A Mg–Al defect pair (Mg_Zn–Al_Zn) in monoclinic ZnGaInO4 [P2/m, monoclinic] (Ga and Zn ordered in rows, charge +1, atom: O with 1 Al at 1.79 Å, 1 Ga at 1.92 Å and 1 Mg at 2.00 Å, 1.8 Å from the defect) was studied in PBEsol ΔSCF on r2SCAN geometries (remark: such values missed their lab check), where its ΔE_B(O 1s) relative to the same site in the perfect lattice equals 0.52 eV and its ΔE_B(O 1s) relative to the perfect-crystal O site average equals 0.61 eV.
the cyclo[C(CC)CHCH(O)CHCHCH] surface species on molybdenum (111) was studied in RPBE//rev-vdW-DF2 (remark: the same calculation in rev-vdW-DF2 missed its lab check), where its E_f [CH4(g)/H2O(g)/H2(g) reference] equals 9.63 eV.
the Cs + Os system (two neutral atoms in free space) (lowest electronic state found, relative to the separate atoms) was studied in scalar-relativistic MP2 (remark: not checked against measurements; less sure, as one determinant describes the pair poorly), where its E_int at R = 1 Å equals 334.0 eV.
Within HSE06 on r2SCAN+rVV10 geometries, an m-ZrO2 (-101) slab in vacuum (P21/c, 8 cation layers) (with 1 × (O added as a peroxide) on each face per 35 Å² cell) (remark: not checked against measurements; the k-mesh can miss a band edge) is found to have an ionization potential (IP) at the face with the higher vacuum level of 8.07 eV, a lower of the two faces' vacuum levels minus the valence band edge energy of 6.84 eV, an electron affinity of the surface with the higher vacuum level of 3.74 eV, an EA (lower-vacuum-level face) of 2.51 eV and a calculated VBM–CBM gap (counting any surface states) of 4.34 eV.
Within HSE06 on r2SCAN+rVV10 geometries, a freestanding Hf0.5Zr0.5O2 membrane with (101) faces and 4 cation layers, derived from the polar oIII polymorph (Pca2_1) (polar axis c, Hf and Zr in alternate planes, with 3 H2O taken up on each face and 1 × (H⁺ taken off on the positive face and H⁺ added on the negative face) per 37 Å² cell) (remark: not checked against measurements; sensitive to the arrangement of H; the k-mesh can miss a band edge) is found to have a bulk-based EA of the positively polarized surface of 1.96 eV and a χ (bulk CBM, P⁻ surface) of 0.72 eV.
an isolated pair of neutral Y atoms (lowest electronic state found, relative to the separate atoms) was studied in scalar-relativistic PBE0 (remark: not checked against measurements), where its E_int at R = 1.3 Å equals 59.90 eV, its E_int at R = 1.4 Å equals 39.87 eV, its E_int at R = 1.5 Å equals 26.45 eV, its E_int at R = 1.6 Å equals 17.38 eV, its E_int at R = 1.8 Å equals 7.019 eV and its E_int at R = 2 Å equals 2.086 eV.
dissociation of adsorbed HCHO into adsorbed HCO and an adsorbed H atom on Al-terminated γ-TiAl(110) was studied in harmonic transition-state theory on r2SCAN+rVV10//rev-vdW-DF2 (remark: the same calculation in rev-vdW-DF2 missed its lab check on barriers; the slab's lower magnetic state isn't used), where its log₁₀ of the forward rate constant k_f (s⁻¹) at 200 °C equals 6.1, its log₁₀ of the forward rate constant k_f (s⁻¹) at 300 °C equals 7.4, its log₁₀ of the forward rate constant k_f (s⁻¹) at 400 °C equals 8.3, its log10 k_b (s⁻¹ per site, unit coverages) at 300 °C equals 6.2 and its log10 of the reactive sticking coefficient at 300 °C equals 0.0.
Within HSE06-D3//r2SCAN+rVV10, EtSH adsorbed on Ge(100)-(2×1), with one OH and one H on each dimer, and every OH on the same side of the row (coverage 0.78 per nm², intact) (remark: not checked against measurements) is found to have a ΔE_ads (negative means binding) of -0.63 eV.
the gas-phase reaction ReCp(CO)2(NH3) → ReCp(CO)2 + NH3 was studied in PBE0-D3(BJ) (remark: not checked against measurements), where its bond-breaking enthalpy at 298 K equals 160.4 kJ mol⁻¹ and its ΔS of reaction at T = 298 K and p = 1 bar equals 147 J/(mol K).
O2 on Ru/Si-terminated RuSi(110) (CsCl prototype) was studied in detailed balance with unit sticking on RPBE//rev-vdW-DF2 (remark: the same calculation in rev-vdW-DF2 missed its lab check on binding energies), where its log₁₀ of the desorption rate coefficient in s⁻¹ at 200 °C equals 8.8, its log₁₀ of the desorption rate coefficient in s⁻¹ at 300 °C equals 10.2 and its log₁₀ of the desorption rate coefficient in s⁻¹ at 400 °C equals 11.1.
Within transition-state theory with Eckart tunneling on PW6B95-D3(BJ)//ωB97X-D3(BJ), the gas-phase proton-transfer reaction MoOCl4 + HCOOH → MoO(HCOO)Cl3 + HCl (remark: the same calculation in ωB97M-V missed its lab check on rates; overstated, as the saddle lies below the reactants) is found to have a decadic logarithm of the reaction rate constant in cm³ per molecule per second at 100 °C in the high-pressure limit of -13.7, a decadic logarithm of the reaction rate constant in cm³ per molecule per second at 200 °C in the high-pressure limit of -13.7, a decadic logarithm of the reaction rate constant in cm³ per molecule per second at 300 °C in the high-pressure limit of -13.7 and a decadic logarithm of the reaction rate constant in cm³ per molecule per second at 400 °C in the high-pressure limit of -13.6.
The reaction O-H* + MoO2Cl2 → O-MoO2Cl* + HCl at a full inhibitor layer of 1,2,4-triazole (bound by triazole + OH* → C2H2N3* + H2O; 2.7 per nm²) on amorphous Al2O3 film surface with an areal OH density of 7.2/nm² (1.11 nm² cell, gas at 10 Pa) was studied in transition-state theory on rev-vdW-DF2//r2SCAN+rVV10 (remark: not checked against measurements; from a constrained structure, not a true saddle; one patch of a glass that a learned potential made; the slab has a lower form; with estimated vibrations), where its log10 of the net rate per site in s⁻¹ at 250 °C, for this reaction in the absence of competing ones equals 0.4, its log10 of the net rate per site in s⁻¹ at 400 °C, for this reaction in the absence of competing ones equals 0.2 and its log10 of the net rate per site in s⁻¹ at 550 °C, for this reaction in the absence of competing ones equals 0.2.